Calculated properties

CdZnSe2 (space group P-4m2) (temperature: 300) was studied in Boltzmann equation in PET-MAD, on a structure that the potential relaxed and DFT didn't, where its MLIP-BTE fraction of phonon thermal conductivity arising from intermode tunneling at 300 K equals 0.91 %, its proportion of heat-carrying phonon scattering due to 4-phonon interactions at 300 K (Peierls-Boltzmann equation, machine-learning force field) equals 16.4 %, its phonon mean free path at which the normalized cumulative κ_L reaches 0.5 (BTE with an MLFF, T = 300 K) equals 109.6 nm, its lattice thermal conductivity κ_a at 300 K (Boltzmann transport, ML potential) equals 8.05 W/(m·K), its bb component of the lattice thermal conductivity tensor at 300 K (BTE with MLIP force constants) equals 8.05 W/(m·K) and its phonon thermal conductivity along the c axis at 300 K from the BTE with an ML potential equals 6.99 W/(m·K).
ZnInAl2As3Se (space group Pm) (temperature: 300) was studied in Boltzmann equation in PET-MAD, on a structure that the potential relaxed and DFT didn't, where its MLIP-BTE fraction of phonon thermal conductivity arising from intermode tunneling at 300 K equals 0.55 %, its proportion of heat-carrying phonon scattering due to 4-phonon interactions at 300 K (Peierls-Boltzmann equation, machine-learning force field) equals 8.0 %, its phonon mean free path at which the normalized cumulative κ_L reaches 0.5 (BTE with an MLFF, T = 300 K) equals 175.3 nm, its lattice thermal conductivity κ_a at 300 K (Boltzmann transport, ML potential) equals 10.56 W/(m·K), its bb component of the lattice thermal conductivity tensor at 300 K (BTE with MLIP force constants) equals 11.14 W/(m·K) and its phonon thermal conductivity along the c axis at 300 K from the BTE with an ML potential equals 10.32 W/(m·K).
trigonal SrBi2O6 (space group P-31m, No. 162) (temperature: 300, grain: 50) was studied in Boltzmann equation in PET-MAD, on a structure that the potential relaxed and DFT didn't, where its MLIP-BTE fraction of phonon thermal conductivity arising from intermode tunneling at 300 K equals 2.67 %, its proportion of heat-carrying phonon scattering due to 4-phonon interactions at 300 K (Peierls-Boltzmann equation, machine-learning force field) equals 5.6 %, its phonon mean free path at which the normalized cumulative κ_L reaches 0.5 (BTE with an MLFF, T = 300 K) equals 37.0 nm, its lattice thermal conductivity κ_a at 300 K (Boltzmann transport, ML potential) equals 7.22 W/(m·K), its bb component of the lattice thermal conductivity tensor at 300 K (BTE with MLIP force constants) equals 7.22 W/(m·K) and its phonon thermal conductivity along the c axis at 300 K from the BTE with an ML potential equals 3.65 W/(m·K).
tetragonal ZnGa2GeN4 (space group I-42m, No. 121) (temperature: 300) was studied in Boltzmann equation in PET-MAD, on a structure that the potential relaxed and DFT didn't, where its MLIP-BTE fraction of phonon thermal conductivity arising from intermode tunneling at 300 K equals 0.29 %, its proportion of heat-carrying phonon scattering due to 4-phonon interactions at 300 K (Peierls-Boltzmann equation, machine-learning force field) equals 3.5 %, its phonon mean free path at which the normalized cumulative κ_L reaches 0.5 (BTE with an MLFF, T = 300 K) equals 323.5 nm, its lattice thermal conductivity κ_a at 300 K (Boltzmann transport, ML potential) equals 89.71 W/(m·K), its bb component of the lattice thermal conductivity tensor at 300 K (BTE with MLIP force constants) equals 89.71 W/(m·K) and its phonon thermal conductivity along the c axis at 300 K from the BTE with an ML potential equals 89.75 W/(m·K).
Within Boltzmann equation in PET-MAD, on a structure that the potential relaxed and DFT didn't, wurtzite MgS (space group P63mc) (temperature: 300, grain: 20) is found to have a MLIP-BTE fraction of phonon thermal conductivity arising from intermode tunneling at 300 K of 0.24 %, a proportion of heat-carrying phonon scattering due to 4-phonon interactions at 300 K (Peierls-Boltzmann equation, machine-learning force field) of 13.9 %, a phonon mean free path at which the normalized cumulative κ_L reaches 0.5 (BTE with an MLFF, T = 300 K) of 68.0 nm, a lattice thermal conductivity κ_a at 300 K (Boltzmann transport, ML potential) of 39.46 W/(m·K), a bb component of the lattice thermal conductivity tensor at 300 K (BTE with MLIP force constants) of 39.46 W/(m·K) and a phonon thermal conductivity along the c axis at 300 K from the BTE with an ML potential of 42.05 W/(m·K).
Within Boltzmann equation in PET-MAD, on a structure that the potential relaxed and DFT didn't, triclinic In2Te4S (space group P-1, No. 2) (temperature: 300) is found to have a MLIP-BTE fraction of phonon thermal conductivity arising from intermode tunneling at 300 K of 7.00 %, a proportion of heat-carrying phonon scattering due to 4-phonon interactions at 300 K (Peierls-Boltzmann equation, machine-learning force field) of 12.0 %, a phonon mean free path at which the normalized cumulative κ_L reaches 0.5 (BTE with an MLFF, T = 300 K) of 20.1 nm, a lattice thermal conductivity κ_a at 300 K (Boltzmann transport, ML potential) of 0.80 W/(m·K), a bb component of the lattice thermal conductivity tensor at 300 K (BTE with MLIP force constants) of 2.99 W/(m·K) and a phonon thermal conductivity along the c axis at 300 K from the BTE with an ML potential of 0.49 W/(m·K).
Experiment gives HfO2 (phase not stated) a thermal conductivity of 1.73 W/(m K) (ceramic, density 9.0 g/cm3) and a thermal conductivity of 1.7 W/(m K) (298 K, typical insulator ceramic, specific gravity 9.0). Within Boltzmann equation in PET-MAD, on a structure that the potential relaxed and DFT didn't, tetragonal hafnium oxide (HfO2) (space group I41/amd, No. 141) (temperature: 300) is found to have a MLIP-BTE fraction of phonon thermal conductivity arising from intermode tunneling at 300 K of 2.35 %, a proportion of heat-carrying phonon scattering due to 4-phonon interactions at 300 K (Peierls-Boltzmann equation, machine-learning force field) of 8.9 %, a phonon mean free path at which the normalized cumulative κ_L reaches 0.5 (BTE with an MLFF, T = 300 K) of 29.2 nm, a lattice thermal conductivity κ_a at 300 K (Boltzmann transport, ML potential) of 16.26 W/(m·K), a bb component of the lattice thermal conductivity tensor at 300 K (BTE with MLIP force constants) of 16.26 W/(m·K) and a phonon thermal conductivity along the c axis at 300 K from the BTE with an ML potential of 7.71 W/(m·K).
orthorhombic ordered LuBr2.5Cl0.5 (space group Pnc2, No. 30) (temperature: 300) was studied in Boltzmann equation in PET-MAD, on a structure that the potential relaxed and DFT didn't, where its MLIP-BTE fraction of phonon thermal conductivity arising from intermode tunneling at 300 K equals 12.22 %, its proportion of heat-carrying phonon scattering due to 4-phonon interactions at 300 K (Peierls-Boltzmann equation, machine-learning force field) equals 16.4 %, its phonon mean free path at which the normalized cumulative κ_L reaches 0.5 (BTE with an MLFF, T = 300 K) equals 19.5 nm, its lattice thermal conductivity κ_a at 300 K (Boltzmann transport, ML potential) equals 0.56 W/(m·K), its bb component of the lattice thermal conductivity tensor at 300 K (BTE with MLIP force constants) equals 0.79 W/(m·K) and its phonon thermal conductivity along the c axis at 300 K from the BTE with an ML potential equals 0.99 W/(m·K).